Calculated properties

| Formula | System | Method | Remark | ⁷¹Ga C_Q [MHz] | Asymmetry ηQ of the quadrupole coupling tensor |
|---|---|---|---|---|---|
| amorphous InGaZnO₄ generated with a cooling rate of 3 K/ps | Ga atom (bonded to 4 O; 3.78 Å from the defect) at an O vacancy holding two H (charge 0; as two H on metals; the missing O was bonded to 2 In and 1 Ga; nearest metals Ga at 1.9 Å, In at 2.0 Å, In at 2.5 Å, Zn at 3.1 Å and Ga at 3.4 Å) | r²SCAN | such values missed their lab check; a learned potential made the glass | -12.6 | 0.87 |